Computed values

hybrid DFT (HSE06) predicts that an O vacancy near the interface of SiO2 on Si(110) (4.7 Å into the amorphous SiO2 from interface 2, at a site bonded to 2 Si) (remark: one site in one model; a metastable level; this method missed its lab check) has a +2/+1 trap level above the silicon valence band edge of 0.59 eV, a trap depth below the Si conduction band, +2/+1 transition of 0.53 eV, a thermodynamic transition level ε(+2/+1) relative to the valence band maximum of amorphous SiO2 of 4.19 eV and a depth of the (+2/+1) defect level below the conduction band edge of amorphous SiO2 of 3.28 eV.